Simulation summary

Formula  Space group  Method  Remark  Result  measured
orthorhombic ordered Sc0.75Al0.25N  Pmmm  DFT-r2SCAN  -  volume per atom 10.7 Å3/atom  -
LiNbO3  Pm-3m  DFT-PBEsol  -  isotropic shear modulus μ (Hill approximation) 100.5 GPa; E_VRH 257.6 GPa; elastic stiffness constant C11 442.1 GPa; elastic stiffness constant C12 73.54 GPa; elastic stiffness constant C44 65.37 GPa  LiNbO3 (R3c): Young's modulus 170 GPa; LiNbO3 (trigonal, R3c): shear modulus 66.2 GPa (single crystal, 293 K, Hill average of single-crystal constants, adiabatic, resonance)
tetragonal AlInMnNi  P4/mmm  WC  -  magnetization M 0.64 μB/atom  -
half-Heusler LiZnN  -  MACE-MPA-0 (machine-learned potential)  -  isotropic shear modulus μ (Hill approximation) 80.70 GPa; E_VRH 198.0 GPa; elastic stiffness constant C11 256.6 GPa; elastic stiffness constant C12 52.86 GPa; elastic stiffness constant C44 69.02 GPa; polycrystalline Poisson's ratio ν (Hill average) 0.227  -
monoclinic ordered Hg0.5Zn0.5Se  C2/m  PET-OMat-S (machine-learned potential)  doubtful: it includes the strain energy of another functional's geometry  formation energy -0.20 eV/atom  -
trigonal HfMoSTe3  P3m1  rev-vdW-DF2  -  theoretical density 7.472 g/cc; average nearest-neighbor distance 2.698 Å; cell parameter a 3.606 Å; c 13.60 Å; ⟨dNN⟩ (Hf site, 3-fold coordination) 2.526 Å  -
tetragonal LaYAl2O6  P4/mmm  DFT-r2SCAN  doubtful  harmonic average of the effective mass of holes over crystal directions 0.856 m₀  -
orthorhombic EuSmCo10  Pmmm  PBE+U  -  volume per atom 14.2 Å3/atom  -